Computed values

orthorhombic BaPdAl2O5 (#20) / r²SCAN / density 4.78 g/cm³ / energy above competing phases 94 meV/atom / cohesive energy 5.68 eV/atom
monoclinic SrLaYHfO6 (#4) / r²SCAN / density 6.77 g/cm³ / energy above competing phases 7 meV/atom / cohesive energy 7.03 eV/atom
hexagonal Sc12Co7B16 (#191) / r²SCAN / density 4.60 g/cm³ / energy above competing phases 78 meV/atom / cohesive energy 5.79 eV/atom / states at Fermi level 0.36 per eV per atom
triclinic Ga2Ge3Bi5 (#1) / r2SCAN+rVV10 / density 7.98 g/cm³ / energy above competing phases 62 meV/atom / cohesive energy 3.04 eV/atom / states at Fermi level 0.18 per eV per atom
hexagonal Sc2VFe3 (#194) / r²SCAN / density 5.59 g/cm³ / energy above competing phases 5 meV/atom / cohesive energy 4.58 eV/atom / states at Fermi level 0.74 per eV per atom
Co3MoN4 (Pmn21) / r²SCAN / density 6.04 g/cm³ / energy above competing phases 127 meV/atom / cohesive energy 4.92 eV/atom
cubic In4As3P (#215) / r2SCAN+rVV10 / density 5.41 g/cm³ / energy above competing phases 3 meV/atom / cohesive energy 3.27 eV/atom
cubic LiY (#221) / r²SCAN / density 3.04 g/cm³ / energy above competing phases 153 meV/atom / cohesive energy 2.70 eV/atom / states at Fermi level 1.11 per eV per atom
SiSe (P2221) / r2SCAN+rVV10 / density 3.73 g/cm³ / energy above competing phases 33 meV/atom / cohesive energy 4.10 eV/atom
cubic Ca8La12Fe8AgC12Sb7 (#225) / r²SCAN / density 5.63 g/cm³ / energy above competing phases 78 meV/atom / cohesive energy 4.99 eV/atom / states at Fermi level 0.24 per eV per atom
monoclinic Ag3Ga2P3 (#12) / r2SCAN+rVV10 / density 6.00 g/cm³ / energy above competing phases 84 meV/atom / cohesive energy 3.46 eV/atom / states at Fermi level 0.13 per eV per atom
rhombohedral Ti2Fe3Al (#166) / PBEsol / density 6.26 g/cm³ / energy above competing phases 109 meV/atom / states at Fermi level 0.67 per eV per atom
orthorhombic Cs3MgInSn3 (#62) / r²SCAN / density 3.99 g/cm³ / energy above competing phases 49 meV/atom / cohesive energy 2.30 eV/atom
hexagonal Sc2MnCo3 (#194) / rev-vdW-DF2 / density 6.69 g/cm³ / energy above competing phases 0 meV/atom / states at Fermi level 0.75 per eV per atom
α-P3N5 (C2/c) / r²SCAN / density 2.74 g/cm³ / energy above competing phases -158 meV/atom / cohesive energy 4.68 eV/atom [measured: P3N5 (γ, Imm2): density 3.65 g/cm³]
orthorhombic CuIn2GeO6 (#57) / r²SCAN / density 6.65 g/cm³ / energy above competing phases 24 meV/atom / cohesive energy 4.57 eV/atom
SrLaCrTcO6 (P21) / r2SCAN+U / density 6.50 g/cm³ / energy above competing phases 16 meV/atom
spinel Cu2GeO4 / r²SCAN / density 5.79 g/cm³ / cohesive energy 4.47 eV/atom
monoclinic Te2Br (ditellurium bromide) (#12) / r2SCAN+rVV10 / density 5.39 g/cm³ / energy above competing phases 23 meV/atom / cohesive energy 2.32 eV/atom [measured: Te2Br (Pnma): density 5.61 g/cm³ (single crystal, observed density, direct density measurement)]
trigonal Mn2CrSbS6 (#164) / r2SCAN+rVV10 / density 4.18 g/cm³ / energy above competing phases 136 meV/atom / cohesive energy 3.88 eV/atom / states at Fermi level 0.39 per eV per atom
FeRhAl2 (Fm-3m), no spin / r²SCAN / density 7.12 g/cm³ / cohesive energy 4.95 eV/atom / states at Fermi level 0.389 per eV per atom
monoclinic YScO2(O2) (#14) / r²SCAN / density 4.68 g/cm³ / energy above competing phases 68 meV/atom / cohesive energy 6.41 eV/atom
triclinic CuGaGeP3 (#2) / r2SCAN+rVV10 / density 4.42 g/cm³ / energy above competing phases 40 meV/atom / cohesive energy 3.88 eV/atom / states at Fermi level 0.14 per eV per atom
tetragonal Ba3Rh8O16 (#115) / r²SCAN / density 6.58 g/cm³ / energy above competing phases 145 meV/atom / cohesive energy 4.82 eV/atom / states at Fermi level 0.38 per eV per atom
Au2WSiTe5 (P-1) / r2SCAN+rVV10 / density 8.43 g/cm³ / energy above competing phases 96 meV/atom / cohesive energy 3.73 eV/atom / states at Fermi level 0.19 per eV per atom
rhombohedral HfRu2Te6 (#166) / r2SCAN+rVV10 / density 7.70 g/cm³ / energy above competing phases 237 meV/atom / cohesive energy 4.26 eV/atom / states at Fermi level 0.76 per eV per atom
trigonal Hf3PtC2 (#164) / r²SCAN / density 14.25 g/cm³ / cohesive energy 7.67 eV/atom / states at Fermi level 0.383 per eV per atom
tetragonal LaY2H6 (#123) / r²SCAN / density 4.65 g/cm³ / energy above competing phases 11 meV/atom / cohesive energy 3.68 eV/atom / states at Fermi level 0.25 per eV per atom
Ba3YWAs5 (P-1) / r²SCAN / density 5.62 g/cm³ / energy above competing phases 54 meV/atom / cohesive energy 4.41 eV/atom
tetragonal Ag2HgGeTe4 (#121) / r2SCAN+rVV10 / density 6.56 g/cm³ / energy above competing phases 12 meV/atom / cohesive energy 2.73 eV/atom / states at Fermi level 0.02 per eV per atom
NaAuHfO3 (C2/m), no spin / r²SCAN / density 8.65 g/cm³ / cohesive energy 5.58 eV/atom
tetragonal Li4AgTiSi2O9 (#99) / r²SCAN / density 3.43 g/cm³ / cohesive energy 5.34 eV/atom